{"compound": "orthorhombic Ga3AlP2Sb2", "space_group": "Pmm2, no. 25", "method": "MACE-MPA-0 (machine-learned potential)", "θD from the mean sound velocity [K]": 306.1}
{"compound": "orthorhombic Pt3Si2", "space_group": "Cmcm, no. 63", "method": "PET-OMat-S (machine-learned potential)", "θD from the mean sound velocity [K]": 304.1}
{"compound": "monoclinic In3AlAsSb3", "space_group": "Pm, no. 6", "method": "MACE-MPA-0 (machine-learned potential)", "θD from the mean sound velocity [K]": 199.8}
{"compound": "Zr5Mo", "space_group": "Cmmm", "method": "DFT (PBEsol)", "θD from the mean sound velocity [K]": 266.3}